First-principles data

When tetragonal RhPt$_{2}$Zn in P4/mmm is calculated with hybrid DFT (HSE06), the heat of formation is -0.37 eV per atom.